First-principles data

H loss from cyclo[C(CC)CCHCHCHCH]* to the surface, giving cyclo[C(CC)CCCHCHCH]* + H*, on Ru(10-15) / RPBE//rev-vdW-DF2 (remark: not checked against measurements) / reaction energy for separately adsorbed reactants and products 0.05 eV
the reaction MoO(C2H5)F3* → MoO(C2H4)F3* + H* on Mo(110) / rev-vdW-DF2 (remark: this method puts whole depositions too far uphill) / reaction energy for separately adsorbed reactants and products -0.69 eV